{"compound": "V_O near the interface of an amorphous Al2O3 layer on bixbyite In2O3(001)", "system": "a-Al2O3 side, 1.9 Å from interface 2, site with 3 Al nearest neighbors", "method": "HSE06", "remark": "one site in one model; this method missed its lab check", "isotropic HFCC (27Al) of the atom with the largest spin population, charge state +1 [MHz]": 701.4}
{"compound": "C8Cs", "space_group": "#191", "system": "r2SCAN-relaxed structure", "method": "HSE06", "(ρ₀λ)_a, constant mean free path [×10⁻¹⁶ Ω m²]": 15.9, "ρλ along the c axis at constant λ [×10⁻¹⁶ Ω m²]": 188, "ρ·λ (constant-MFP model, with ρ taken as 3/Tr σ) [×10⁻¹⁶ Ω m²]": 22.9}
{"compound": "bare α-Al2O3(0001)", "system": "C atom (bonded to O and 2 C) of intact adsorbed hexafluoroacetylacetone (enol), coverage 0.73 per nm²", "method": "r²SCAN ΔSCF on r²SCAN+rVV10 geometries", "remark": "its lab check passed, but had no case like this; at best metastable, as a reacted form is lower; a bond of the surface opens", "C 1s core-level binding energy (CLBE, from the surface's pre-adsorption vacuum level, aligned to one measured peak) [eV]": 292.43}
{"compound": "gas-phase reaction AlCl2(O2CH) → AlCl2 + O2CH", "method": "r²SCAN-D4//PBE0-D3(BJ)", "remark": "not checked against measurements", "BDE_298 [kJ mol⁻¹]": 521.7}
{"compound": "the aqueous oxidation of the Si-H bond of SiH2(GeH3)-H (a cluster model of SiGe) by HO2⁻", "system": "3 further explicit waters, etchant at 1 mol/L, multistep oxidation", "method": "r²SCAN-D4/SMD//B3LYP-D4", "remark": "this method missed its lab check", "Gibbs free energy of the reactant complex relative to the separated reactants at 25 °C [kJ mol⁻¹]": 18.5, "G(TS1) − G(separated reactants) for Si–O formation at 25 °C [kJ mol⁻¹]": 32.5, "relative Gibbs energy of the intermediate adduct (25 °C, separated reactants taken as zero) [kJ mol⁻¹]": 10.3, "Gibbs free energy of TS2 (H–O formation, Si–H and O–O cleavage, H transfer) relative to the separated reactants at 25 °C [kJ mol⁻¹]": 37.8, "Gibbs free energy of the product complex relative to the separated reactants at 25 °C [kJ mol⁻¹]": -416.0}
{"compound": "6-cation-layer CeO2(100) slab (fluorite, Fm-3m) in vacuum", "system": "after adsorption of 1 NH3 per 29 Å² on each of the two surfaces", "method": "r²SCAN+rVV10", "remark": "not checked against measurements", "surface stress along the 5.43 Å cell edge (tensile positive) [N/m]": -0.88, "in-plane surface stress normal to the 5.43 Å lattice vector (positive = tensile) [N/m]": -0.89, "magnitude of the shear component of the surface stress along the 5.43 Å axis [N/m]": 0.54}
{"compound": "the reaction Al(C2H5)I* → Al(C2H5)* + I* on Al-terminated Al3Ti(110)", "method": "optB88-vdW//rev-vdW-DF2", "remark": "the same calculation in rev-vdW-DF2 missed its lab check; the top lies below the separated reactants or products", "barrier height from the adsorbed reactant to the transition state [eV]": 0.06}
{"compound": "As-vacancy defect near the Al2O3–In0.5Ga0.5As(001) (cation-terminated) interface", "system": "1.9 Å in from the Al2O3-covered, cation-terminated bottom (001) surface of In0.5Ga0.5As, interface 2, site coordinated to 2 Ga and 2 In", "method": "HSE06", "remark": "one site in one model; this method missed its lab check", "isotropic HFCC (115In) of the atom with the largest spin population, charge state 0 [MHz]": 2685.9}
{"compound": "amorphous In-Ga-Zn oxide (In:Ga:Zn = 1:3:2)", "system": "O atom (bonded to 2 In, 1 Ga and 1 Zn at 1.85 to 2.47 Å), defect-free, quenched sample 3", "method": "r²SCAN with semicore states", "remark": "such values missed their lab check; a learned potential made the glass", "¹⁷O quadrupole coupling constant (C_Q) [MHz]": 4.71}
{"compound": "TiO2:La,Cl (rutile, 1 La_Ti + 1 Cl_O in 8 f.u.)", "system": "most stable configuration found, fully relaxed cell, orthorhombic Imm2, parent rutile axes with a ≤ b", "method": "PBEsol", "remark": "the same calculation in r2SCAN+rVV10 missed its lab check; the cell is polar, so this may be a frozen ferroelectric's response; undoped rutile TiO2 comes out much too soft", "frequency of the soft mode polarized along a [1/cm]": 71, "soft-mode wavenumber along b [1/cm]": 71, "ω_soft (E ∥ c) [1/cm]": 155, "soft-mode fraction of the ionic dielectric constant along a": 0.31, "soft-mode share of the b-axis lattice permittivity": 0.31, "soft-mode fraction of the ionic dielectric constant along c": 0.11}
{"compound": "Ga-Zn-O in the amorphous phase (Ga:Zn at. ratio 5:1)", "system": "O atom (neighbours Ga at 1.90 Å (which has 4 O), Ga at 1.90 Å (5 O), Ga at 2.12 Å (5 O), Zn at 2.14 Å (4 O); 3.09 Å from the defect) at an O vacancy (charge +2; the missing O was bonded to 3 Ga and 1 Zn; nearest metals Ga at 2.1 Å, Ga at 2.3 Å, Ga at 2.8 Å, Zn at 2.9 Å and Ga at 3.1 Å)", "method": "r2SCAN", "remark": "such values missed their lab check; a learned potential made the glass; includes a lasting rearrangement of the glass", "¹⁷O quadrupole coupling constant (C_Q) [MHz]": 3.65, "electric-field-gradient (EFG) asymmetry η": 0.55}
{"compound": "bare C54-TiSi2(001)", "system": "O atom (bonded to C, and to Si and Ti of the surface) of intact adsorbed EtCOOH, coverage 0.64 per nm²", "method": "RPBE ΔSCF on r²SCAN+rVV10 geometries", "remark": "not checked against measurements; the thin slab distorts; the surface is metastable, as it has a lower form; a bond of the surface opens", "core-level O 1s binding-energy shift (relative to O bonded to C in gaseous EtCOOH, after adding the adsorbate-free surface's work function) [eV]": -2.28}
{"compound": "[In(C2H4NO2)(H2O)4]2+ = [In(C2H4NO2)(OH)(H2O)3]+ + H+ (aqueous)", "system": "ligand, in any protonation state: glycinate", "method": "ωB97M-V/SMD//B3LYP-D4 with 12 explicit outer waters plus a DLPNO-CCSD(T) correction found without them", "remark": "the same calculation in ωB97M-V/SMD missed its lab check; the method's mean absolute error on like measurements is 1.9 log units", "−log Ka at 25 °C": 3.7}
{"compound": "amorphous InGaZnO4 (cooled at 3 K/ps)", "system": "O atom (bonded to 2 In and 2 Ga; 3.92 Å from the defect) at interstitial H (charge -1; as a hydroxyl; nearest metals Ga at 2.4 Å, In at 2.5 Å, In at 2.8 Å, In at 3.2 Å and Zn at 3.3 Å)", "method": "HSE06 on r²SCAN geometries", "remark": "such values missed their lab check; a learned potential made the glass; it may ionize in a larger cell; metals trap two of the electrons, and in HSE06 such forms are almost never as stable as charge +1; includes a lasting rearrangement of the glass; the sign means little, as η is near 1", "¹⁷O quadrupole coupling constant (C_Q) [MHz]": -2.16}
{"compound": "monoclinic (P21/c) Hf0.5Zr0.5O2 with Sc on 12.5% of the cation sites and compensating vacancies on 3.12% of the O sites", "system": "clamped to the polar phase's (001) plane at 0% biaxial strain, in its own lowest orientation, one quasi-random Hf14Zr14Sc4O62 cell", "method": "PBEsol", "remark": "not checked against measurements", "shortest axis of the pseudocubic unit cell [Å]": 5.038, "middle pseudocubic lattice parameter [Å]": 5.209, "longest pseudocubic lattice parameter [Å]": 5.283}
{"compound": "AlRe2", "space_group": "#139", "system": "Re–vacancy pair on the Al sublattice", "method": "RPBE", "remark": "the same calculation in r2SCAN missed its lab check on diffusion in compounds", "migration barrier perpendicular to the c axis [eV]": 3.13, "activation energy for diffusion in the basal plane (formation + migration), stoichiometric crystal at 300 °C [eV]": 6.86, "in-plane (basal) migration barrier Em (reference: lowest metastable intermediate on the path) [eV]": 2.91, "migration barrier along c [eV]": 4.33, "defect formation energy plus migration barrier along the c axis, stoichiometric crystal at 300 °C [eV]": 8.07, "c-direction migration barrier Em (reference: lowest metastable intermediate on the path) [eV]": 4.13}